TiFe3Co4 intermetallic [P4/mmm], double counting: fixed, bands: r2scan, kelvin: 600; r2SCAN+DMFT at 600 K with a fixed double counting, paramagnetic; DMFT spectral gap in the paramagnetic state: 0.0 eV; maximum single-axis long-lived local moment of the paramagnetic phase from DMFT: 2.52 μB; maximum instantaneous local moment along a single axis (DMFT): 2.74 μB
ruthenium tungsten oxide Ru2WO6 [P-421m], double counting: fixed, bands: pbesol, kelvin: 600; PBEsol+DMFT at 600 K with a fixed double counting, paramagnetic; DMFT spectral gap in the paramagnetic state: 0.0 eV; mass enhancement m*/m from DFT+DMFT: 1.79; Sommerfeld coefficient γ per formula unit from DMFT: 21.2 mJ/(mol K²); maximum single-axis long-lived local moment of the paramagnetic phase from DMFT: 0.67 μB; maximum instantaneous local moment along a single axis (DMFT): 1.52 μB